MgSiO3 (space group R3c), -1.2% biaxial strain in the (0001) plane; r2SCAN; harmonic mean of the directional hole effective masses 1.737 m0
KLaHf2O6 (space group P4/mmm); PBE (remark: doubtful); harmonic mean of the directional hole effective masses 1.549 m0
BST50 (space group P4/mmm, tetragonal); PBE (remark: doubtful); harmonic mean of the directional hole effective masses 1.194 m0
InGa5N6 (indium gallium nitride) (space group Cm, monoclinic), +1% strain applied along the [100] axis; PBE+D3(BJ); harmonic mean of the directional hole effective masses 0.382 m0
CdZnS2 (space group P3m1), +2% biaxial strain in the (0001) plane; LDA; harmonic mean of the directional hole effective masses 0.336 m0
La3TaO7 (lanthanum tantalum oxide) (space group C2221, orthorhombic); PBEsol; harmonic mean of the directional hole effective masses 1.935 m0
Hf3ZrS8 (space group P2/m); PBE; harmonic mean of the directional hole effective masses 0.668 m0
Al2NbSbO8 (space group Cm, monoclinic); r2SCAN+D3(BJ) (remark: doubtful); harmonic mean of the directional hole effective masses 3.725 m0
HfTiPt2S8 (hafnium titanium platinum sulfide) (space group C2/m, monoclinic); r2SCAN; harmonic mean of the directional hole effective masses 0.567 m0
rutile zinc fluoride, (001) in-plane biaxial strain of +2.4%; LDA (remark: doubtful); harmonic mean of the directional hole effective masses 1.653 m0
3R-molybdenum diselenide (space group R3m, rhombohedral); rev-vdW-DF2; harmonic mean of the directional hole effective masses 0.980 m0 [experimental value: MoSe2 (phase not stated): hole mass 0.75 m_e (monolayer, spin-resolved, heavier of two spin-split valence bands)]
SZO (space group Pnma, orthorhombic), +0.75% strain applied along the [010] axis; PBEsol (remark: doubtful); harmonic mean of the directional hole effective masses 4.548 m0
Sc5Al2N7 (scandium aluminum nitride) (space group R-3m, rhombohedral); PW91; harmonic mean of the directional hole effective masses 0.424 m0
KLaPdO3 (potassium lanthanum palladium oxide) (space group C2/m, monoclinic); PBE (remark: doubtful); harmonic mean of the directional hole effective masses 3.191 m0
Li2NbBiO6 (lithium niobium bismuth oxide) (space group R3, rhombohedral); RPBE; harmonic mean of the directional hole effective masses 2.292 m0
TlO4Cl (space group F-43m, cubic), (001) in-plane biaxial strain of -1.5%; LDA (remark: doubtful); harmonic mean of the directional hole effective masses 2.027 m0
HfSiC2 (space group P63mc, hexagonal); LDA; harmonic mean of the directional hole effective masses 1.158 m0
MoSSe (space group P-6m2), +3% uniaxial strain along [11-20], other dimensions held; GFN1-xTB (tight binding) (remark: doubtful: it relaxed to a cell whose proportions differ from the given one's by over 8%); harmonic mean of the directional hole effective masses 1.454 m0; E_strained − E_unstrained 6.833 meV atom⁻¹; uniaxial stress (+ tensile, − compressive) 3.709 GPa
B1 strontium sulfide, P = 3 GPa; r2SCAN; harmonic mean of the directional hole effective masses 0.538 m0; temperature of fusion (T_fus) 3103 K [experimental value: SrS (cubic, Fm-3m) at ambient pressure: melting point 2227 °C, or 2500 K]
anatase titanium dioxide, (110) in-plane biaxial strain of -0.5%; GFN1-xTB (tight binding) (remark: doubtful); harmonic mean of the directional hole effective masses 1.193 m0 [experimental value: unstrained TiO2 (anatase, I41/amd): hole mass 0.8 m_e (298 K)]
Mg4SnGeSi2O12 (space group P1, triclinic); rSCAN (remark: doubtful); harmonic mean of the directional hole effective masses 4.157 m0
double perovskite Rb2AgSbCl6, (111) in-plane biaxial strain of +2.4%; r2SCAN; harmonic mean of the directional hole effective masses 0.403 m0; E_strained − E_unstrained 3.268 meV atom⁻¹; half-trace of the in-plane stress tensor (compression negative) 0.787 GPa
BN (space group F-43m); TASK; harmonic mean of the directional hole effective masses 0.275 m0
Ga5AlN6 (gallium aluminum nitride) (space group Cm, monoclinic), (100) in-plane biaxial strain of +1.5%; RPBE; harmonic mean of the directional hole effective masses 0.434 m0; E_strained − E_unstrained 5.555 meV atom⁻¹; half-trace of the in-plane stress tensor (compression negative) 4.896 GPa